Computed values

Rb6PbMgSc4S12 [P-1, triclinic] | HSE | magnetic moment per atom: 0.00 μ_B/atom
HfAlC (hafnium aluminum carbide) [P3, trigonal] | r²SCAN | magnetic moment per atom: 0.00 μ_B/atom